We ran r2SCAN+rVV10 on CsCoNpSe₃ in Cmcm and found that its E_f is -1.32 eV/atom.
When Na₃Rh₂VS₆ in C2/m is calculated with r²SCAN, the nearest-neighbour Rh–S distance is 2.41 Å, the nearest-neighbour V–S distance is 2.46 Å and the nearest-neighbour Na–S distance is 2.80 Å.
We ran r²SCAN on BaCaMg₂ in P4/mmm and found that its bulk resistivity times mean free path along the axis where the product is largest is 20.7 ×10⁻¹⁶ Ω m².
We ran r²SCAN on Ca₂RhPdP₂ in Pmc2₁ and found that its D(E_F) is 0.44 per eV per atom.